{"formula": "trigonal InGa2TeSe2", "sg": "P3m1", "case": "external pressure of 1.5 GPa", "xc": "HSE06+D3", "calculated electronic band gap [eV]": 0.91}
{"formula": "cubic Nb3Pd", "sg": "Pm-3n", "xc": "HISS", "min. optical phonon freq. at Γ (imag. as negative) [cm^-1]": 31.54}
{"formula": "tetragonal Mn2GeAl", "sg": "P4/mmm", "xc": "MACE-MPA-0 (machine-learned potential)", "min. optical phonon freq. at Γ (imag. as negative) [cm^-1]": 134.6}
{"formula": "hexagonal ordered TiP0.5Sb0.5", "sg": "P63/mmc", "case": "+2% [11-20] uniaxial strain", "xc": "MVS", "reflectance at 589 nm [%]": 43.15, "real part of the complex refractive index at 589 nm": 3.086, "Im(ñ) at 589 nm": 2.240, "real part of the complex refractive index at 193 nm": 1.889, "Im(ñ) at 193 nm": 1.993}
{"formula": "tetragonal GeSc2Te4", "sg": "I-4", "xc": "PET-MAD-S 1.6 (machine-learned potential)", "arithmetic mean of the Voigt and Reuss shear moduli [GPa]": 5.06, "polycrystalline Young's modulus (Hill) [GPa]": 13.96, "second-order elastic constant C11 [GPa]": 25.26, "second-order elastic constant C12 [GPa]": 17.37, "second-order elastic constant C13 [GPa]": 16.50, "second-order elastic constant C33 [GPa]": 24.15}
{"formula": "monoclinic MnFePd3Ni3", "sg": "C2/m", "xc": "LDA", "remark": "doubtful: it includes the strain energy of another functional's geometry", "heat of formation [eV per atom]": 0.01}
{"formula": "orthorhombic H4Hg2N2BrCl", "sg": "Pmm2", "case": "(001) plane strained biaxially by -1.2%", "xc": "PET-OMAD-S (machine-learned potential)", "energy relative to the unstrained structure [meV per atom]": 0.663, "mean biaxial stress (tension positive) [GPa]": -0.564}
{"formula": "cubic calcium dihydride (CaH2)", "sg": "Fm-3m", "xc": "r²SCAN", "threshold energy for strong absorption (10 per micrometer) [eV]": 3.871, "reflectance at 589 nm [%]": 11.29, "real part of the complex refractive index at 589 nm": 2.012, "Im(ñ) at 589 nm": 0.000, "real part of the complex refractive index at 193 nm": 1.590, "Im(ñ) at 193 nm": 0.695}
{"formula": "monoclinic Ga3PAs2", "sg": "C2/c", "xc": "HSE06", "remark": "doubtful: it includes the strain energy of another functional's geometry", "heat of formation [eV per atom]": -0.02}
{"formula": "BaIrCu2", "sg": "R-3m", "xc": "r2SCAN+rVV10", "volume per atom [Å³ per atom]": 21.2}
{"formula": "PtSe2", "sg": "P21/c", "xc": "r2SCAN+rVV10", "arithmetic mean of the Voigt and Reuss shear moduli [GPa]": 23.15, "polycrystalline Young's modulus (Hill) [GPa]": 59.14, "isotropic Poisson ratio (VRH)": 0.278}
{"formula": "trigonal ordered In0.875Ga0.125Se0.625S0.375", "sg": "P3m1", "case": "external pressure of 3 GPa", "xc": "r2SCANh", "calculated minimum direct band gap [eV]": 1.348}
{"formula": "orthorhombic Nb6Mg3Ag", "sg": "Amm2", "case": "lattice parameters set to Nb6AgHg3 values", "xc": "LDA", "calculated electronic band gap [eV]": 0.00}
{"formula": "monoclinic ordered In0.25Al0.5Ga0.25Sb0.75As0.25", "sg": "Pm", "case": "(001) plane strained biaxially by -1%", "xc": "SevenNet-l3i5 (machine-learned potential)", "energy relative to the unstrained structure [meV per atom]": 1.354, "mean biaxial stress (tension positive) [GPa]": -0.731}
{"formula": "Ti2MoGe6", "sg": "C222", "case": "-0.5% biaxial strain in the (001) plane", "xc": "r²SCAN", "unit cell dimension a [Å]": 4.866, "lattice constant b [Å]": 8.446, "cell length c [Å]": 6.720, "mass per unit volume [g/cm³]": 7.545, "mean distance to the closest neighbouring atom [Å]": 2.634, "shortest Mo–neighbor distance in the first coordination shell [Å]": 2.649}
{"formula": "triclinic Ru2PdNiSiGe3", "sg": "P1", "case": "ordered, space group P1, 50% unlike pairs", "xc": "PET-OMat-S (machine-learned potential)", "heat of formation [eV per atom]": -0.35}